DFT-LDA gives ordered Cd0.5Zn0.5O (space group No. 187) (remark: doubtful) a density of electronic states g(E) within roughly 0.2 eV on either side of the Fermi level of 0.024 states/eV per atom.

DFT (PBE) predicts that intermetallic HfTa3 (space group No. 65) has a density of electronic states g(E) within roughly 0.2 eV on either side of the Fermi level of 1.472 states/eV per atom.